Calculated properties

Ru2VSi (space group Fm-3m) by DFT-PBE => maximum on-site magnetic moment 0.82 Bohr magnetons, magnetization 0.00 T, abs((N_↑ − N_↓)/(N_↑ + N_↓)) at EF 0.0 %, energy of the lowest non-ferromagnetic order relative to the ferromagnetic state -10 meV per magnetic atom
tetragonal Mn₃Pt (space group No. 115) by DFT-r2SCAN => maximum on-site magnetic moment 3.86 Bohr magnetons, magnetization 0.00 T, abs((N_↑ − N_↓)/(N_↑ + N_↓)) at EF 0.0 %, energy of the lowest non-ferromagnetic order relative to the ferromagnetic state -234 meV per magnetic atom; vs measured: Mn3Pt (Cu3Au type, Pm-3m): ordered moment 3 μB (for Mn, 77 K, atomically ordered)
tetragonal ZnNi₂O₄ (space group No. 141) by DFT-r2SCAN => maximum on-site magnetic moment 0.86 Bohr magnetons, magnetization 0.34 T, abs((N_↑ − N_↓)/(N_↑ + N_↓)) at EF 100 %, energy of the lowest non-ferromagnetic order relative to the ferromagnetic state 5 meV per magnetic atom
monoclinic MnVN₂ (space group No. 12) by DFT-r2SCAN => maximum on-site magnetic moment 3.21 Bohr magnetons, magnetization 0.00 T, abs((N_↑ − N_↓)/(N_↑ + N_↓)) at EF 0.0 %, energy of the lowest non-ferromagnetic order relative to the ferromagnetic state -125 meV per magnetic atom